First-principles data

Mn5FeC2 [Pmn21] | DFT (r2SCAN) (remark: doubtful: it includes the strain energy of another functional's geometry) | ΔH_mix relative to Mn3C (Pnma) and Fe3C (Pnma): 51.34 meV atom⁻¹